rev-vdW-DF2 gives PF* scission into F* + P* on the Ni/Si-terminated NiSi (010) facet (b < a < c setting) a F-P bond length in the transition state (breaking bond) of 1.76 Å, a modulus of the imaginary harmonic frequency of the transition structure on a rigid slab of 115 1/cm, a net charge on the adsorbate at the saddle point (Bader partitioning) of -0.67 e and a zero-point energy correction to the forward activation energy of -0.03 eV.